{"compound": "reaction Pt(CH3)2(CO)2(g) + SiH4(g) → PtSi(s) + 2 CO(g) + 2 H2(g) + 2 CH3(g)", "method": "rev-vdW-DF2", "remark": "this method missed its lab check, putting depositions too far uphill", "reaction energy from total electronic energies [eV]": 2.63, "Gibbs free energy of reaction at 200 °C and 1 bar partial pressure of each gas [eV]": -0.20, "Gibbs free energy of reaction at 300 °C and 1 bar partial pressure of each gas [eV]": -0.71, "Gibbs free energy of reaction at 400 °C and 1 bar partial pressure of each gas [eV]": -1.22}
{"compound": "the reaction MoO2(acac)2(g) + 2 SiH4(g) → Mo(s) + 2 Hacac(g) + 2 SiO(g) + 3 H2(g)", "system": "Hacac: acetylacetone (enol), acac: acetylacetonate", "method": "r2SCAN+rVV10//rev-vdW-DF2", "remark": "this method missed its lab check, putting depositions too far uphill", "reaction energy from total electronic energies [eV]": 3.78, "Gibbs free energy of reaction at 200 °C and 1 bar partial pressure of each gas [eV]": 0.99, "Gibbs free energy of reaction at 300 °C and 1 bar partial pressure of each gas [eV]": 0.43, "Gibbs free energy of reaction at 400 °C and 1 bar partial pressure of each gas [eV]": -0.13}